compound  symmetry  method  electronic DOS at the Fermi energy [per eV per atom]
Sr2Pd2Al3  C2/m  r2SCAN  0.43